Calculated properties

| crystal | space group | method | thermal pressure coefficient at room temperature (PBEsol) [MPa/K] |
|---|---|---|---|
| cubic AlNbRu$_{2}$ | Fm$\bar{3}$m, no. 225 | DFT (PBEsol) | 4.57 |
| γ-titanium monoaluminide | P4/mmm, no. 123 | DFT (PBEsol) | 3.36 |
| Au2HfAl | Fm-3m | DFT (PBEsol) | 5.86 |